DFT results

At the r²SCAN level, Ge replacing Al or Ga at the interface of Al0.25Ga0.75As grown on GaAs(001) (1.56×10¹⁴ per cm²) shows a relative energy (Ga site in bulk-like Al0.25Ga0.75As vs. main interface site) of 0.01 eV and a relative energy (Al site in bulk-like Al0.25Ga0.75As vs. main interface site) of 0.08 eV.
According to HSE06, NiGe(010)/Ge(001) contact with As dopant atoms on interfacial Ge sites (1.55×10¹⁴ per cm²) (remark: an idealized interface; the same calculation in r2SCAN failed its lab check) has a substitutional impurity energy in the bulk of the germanium, referenced to the principal interfacial site of 0.88 eV, a relative energy (Ge site in the 3rd Ge atomic layer vs. main interface site) of 0.24 eV, a relative energy when substituting for Ge in the first NiGe atomic layer (main interface site = 0) of 0.00 eV, an energy at the Ge site in the second atomic layer of NiGe relative to the main interface site of 0.10 eV and a relative energy (Ge site in bulk-like NiGe vs. main interface site) of 0.28 eV.
According to r²SCAN, Si(001)/NiSi(001) heterointerface with Al atoms occupying Si sites (1.12×10¹⁴ per cm²) (remark: the contact is strongly strained; an idealized interface; this method failed its lab check) has an impurity energy on the silicon sublattice in the fifth atomic plane of NiSi, referenced to the principal interfacial site of 0.05 eV and a relative energy (Si site in bulk-like NiSi vs. main interface site) of 0.11 eV.
According to r²SCAN, Ga in place of Si at the interface of WSi2(110) on Si(001) (1.12×10¹⁴ per cm²) (remark: an idealized interface; this method failed its lab check) has a substitutional impurity energy in the bulk of the silicon, referenced to the principal interfacial site of 1.05 eV, a relative energy (Si site in the 7th atomic layer of Si vs. main interface site) of 0.99 eV, a relative energy (Si site in the 3rd Si atomic layer vs. main interface site) of 0.56 eV, a substitutional impurity energy in the second atomic plane of silicon, referenced to the principal interface site of 0.28 eV, a substitutional impurity energy in the first atomic plane of silicon, referenced to the principal interfacial site of 0.24 eV and a relative energy when substituting for Si in the first WSi2 atomic layer (main interface site = 0) of 0.00 eV.